rev-vdW-DF2 with spin-orbit coupling run on a 3-layer stack of MoSe2 in AbA CaC AbA stacking, sites lettered from the bottom, anions in capitals, doped by two symmetric gates, carriers at 300 K, atoms held fixed (remark: not checked against measurements) finished: layer-resolved hole fraction (layer 1 from the bottom, nh = 0.3×10¹³ cm⁻²) = 0.22, layer-resolved hole fraction (layer 2 from the bottom, nh = 0.3×10¹³ cm⁻²) = 0.56, layer-resolved hole fraction (layer 3 from the bottom, nh = 0.3×10¹³ cm⁻²) = 0.22, fractional carrier population of layer 1 from the bottom at an n-type doping of 0.3×10¹³ cm⁻² = 0.23, fractional carrier population of layer 2 from the bottom at an n-type doping of 0.3×10¹³ cm⁻² = 0.54, fractional carrier population of layer 3 from the bottom at an n-type doping of 0.3×10¹³ cm⁻² = 0.23
LDA run on a 3-layer stack of WSe2 in AbA CaC AbA stacking, sites lettered from the bottom, anions in capitals, doped by two symmetric gates, carriers at 300 K, atoms held fixed (remark: not checked against measurements) finished: layer-resolved hole fraction (layer 1 from the bottom, nh = 0.3×10¹³ cm⁻²) = 0.22, layer-resolved hole fraction (layer 2 from the bottom, nh = 0.3×10¹³ cm⁻²) = 0.56, layer-resolved hole fraction (layer 3 from the bottom, nh = 0.3×10¹³ cm⁻²) = 0.22, fractional carrier population of layer 1 from the bottom at an n-type doping of 0.3×10¹³ cm⁻² = 0.23, fractional carrier population of layer 2 from the bottom at an n-type doping of 0.3×10¹³ cm⁻² = 0.53, fractional carrier population of layer 3 from the bottom at an n-type doping of 0.3×10¹³ cm⁻² = 0.23
r2SCAN+rVV10 run on a 3-layer stack of BN in Ab Ca Ab stacking, sites lettered from the bottom, anions in capitals, doped by two symmetric gates, carriers at 300 K, atoms held fixed (remark: not checked against measurements) finished: layer-resolved hole fraction (layer 1 from the bottom, nh = 0.3×10¹³ cm⁻²) = 0.16, layer-resolved hole fraction (layer 2 from the bottom, nh = 0.3×10¹³ cm⁻²) = 0.69, layer-resolved hole fraction (layer 3 from the bottom, nh = 0.3×10¹³ cm⁻²) = 0.16